| Formula | Case | Functional | Remark | H − H(R-3m) [meV atom⁻¹] |
|---|---|---|---|---|
| 1T-TiSe2 | at 4 GPa, starting from the octahedral 1T phase | r2SCAN+rVV10 | doubtful: it includes the strain energy of another functional's geometry | -77.21 |